Within HSE06-D3(BJ)//r2SCAN+rVV10 with a ωB97M-V cluster correction, the etch step (*O)SiF3 + CHF3(g) → *OCHF2 + SiF4(g) (CHF3 breaking the last Si-O back bond; once the site has reacted with 2 HF) on noncrystalline SiO2 surface with 4.1 OH per 100 Å² (surface Si with pre-reaction bonds to F of 1.56, 1.57 and 1.57 Å and to O of 1.60 Å, of which the 1.60 Å one breaks, lateral cell area 1.45 nm²) (remark: not checked against measurements; one patch of a glass that a learned potential made; one site of one small amorphous model; the surface is metastable, as it has a lower form) is found to have a binding energy of the reactant to the surface (negative if bound) of -0.27 eV, a reaction energy ΔEr (free reactants → free products) of 0.23 eV and a final-state energy relative to the separated reactants (products still adsorbed) of -0.10 eV.